We ran WC on the (0 0 1) face of tin monosulfide (SnS) (space group P212121) (t_film = 13.9 Å) (remark: doubtful: it includes the strain energy of another functional's geometry) and found that its surface energy is 0.29 J/m².